Computed values

According to RPBE + harmonic transition-state theory on rescaled r2SCAN geometries and vibrations, migration of the fluorine interstitial in hexagonal niobium nitride (NbN) in P-6m2, no. 187 (∥ [001] (fastest axis), P_HF = P_H2 = 1 bar, dilute behavior assumed, formation of compound phases excluded) (remark: not checked against measurements) has a log10 permeability in atoms/(m·s) at 100 °C of -70.9, a log10 permeability in atoms/(m·s) at 400 °C of -31.6 and a log10 permeability in atoms/(m·s) at 800 °C of -13.2.
According to r²SCAN, a rhenium dopant on an indium site in c-indium oxide (at the In site with 6 O neighbors (average distance 2.19 Å), spin moment 0 μB in the +4 charge state and 1 μB in the +3 charge state) (remark: the host also self-traps holes; such energies were too low in their lab check) has a vertical absorption energy for exciting a valence band electron to the defect at charge +4 of 0.86 eV.